Calculations on PbBiTcO7 (space group P-3, No. 147) with r2SCAN+rVV10 yield a magnetic moment of 0.00 μB/atom. Calculations on a (110)-oriented surface of LaBN2 (space group Cmc2_1, No. 36) with r2SCAN+rVV10 yield an E_surf of 1.17 J m⁻². Calculations on Ba2ZnAs2 (space group Ibam, No. 72) with HSE06 yield a theoretical minimum direct band gap of 1.32 eV. Calculations on TlAl(SO4)2 (space group P-3, No. 147) with r²SCAN yield a magnetic moment of 0.00 μB/atom. Calculations on the Mo Σ5(310) CSL boundary with two atoms of boron with PBE yield a grain-boundary energy γGB of -2.02 J m⁻², an embrittling potency of the solute of -0.840 eV per solute, a segregation energy of the most weakly bound segregant of -3.76 eV and a GB excess volume of 0.479 Å. With r²SCAN, we obtain for a (110)-oriented surface of B2 NbRu an E_vac − EF of 4.27 eV. Calculations on VFeAs2 (space group Pmn2_1, No. 31) with r²SCAN yield a site magnetic moment (max.) of 2.17 μB, a Js of 0.60 T, a spin polarization ratio at the Fermi energy (absolute value) of 53 % and an energetic preference for ferromagnetism over the lowest-lying alternative ordering of 20.5 meV per magnetic atom. Calculations on the Zn recoil in GaN under −1% strain with VASP (LDA) yield a threshold electron energy for displacement of 363 keV, a Frenkel energy of 8.54 eV, a recombination barrier of 0.811 eV and a relaxation volume Ω_rel of the pair of 11.6 Å3. With r²SCAN, we obtain for LaNi (space group Pm-3m, No. 221) a magnetic moment of 0.00 μB/atom. Calculations on HfO2: monoclinic HfO2 with 2 F and 1 N added, and 2 O removed, in charge state −1, structure a1d18b with our DFT code (PBEsol) yield an energy referenced to the starting point of -1.05 eV. Calculations on the C2H4 adsorbate at the calcium center in the (001) surface of MgO strained by −3% with VASP (PBE-D3) yield an Eb of 0.319 eV. With RPBE, we obtain for the (01-12) surface of CuBe3Al2 (space group R-3m) a ΔE_Cl (RPBE) of -1.24 eV, a RPBE adsorption energy of OH of -1.29 eV and an E_ads(Cl) − E_ads(OH) (RPBE) of 0.05 eV.